Task: estimate the ωB97X-D3(BJ) result for the gas-phase ligand exchange CrO2Cl2 + AlH(CH3)2 → CrH(O)2Cl + Al(CH3)2Cl.
Answer: length of the first reactant's chromium–chlorine bond undergoing reaction 2.11 Å, MBO of the reacting Cr–Cl bond in reactant 1 1.05, Hirshfeld charge of Cr in the first reactant 0.70 e, d(Al–H) of the reacting bond in the second reactant 1.59 Å, Mayer bond order in reactant 2 of the Al–H bond involved in the reaction 0.94 and Hirshfeld charge on Al in the second reactant 0.55 e